Within r2SCAN+rVV10, the (001) surface of SnTa2SeS4 (P-1) is found to have a work function φ of 6.0 eV.

tetragonal ThPS (P4/nmm, #129) was studied in r2SCAN+rVV10, where its V/N equals 21 Å³ per atom.

Within r2SCAN, cubic Cs2AgGe3Sb (P213, #198) is found to have an enthalpy of formation of -0.2 eV atom⁻¹.

monoclinic CsCu6O8 (C2/m, #12) was studied in r2SCAN, where its enthalpy of formation equals -0.7 eV atom⁻¹.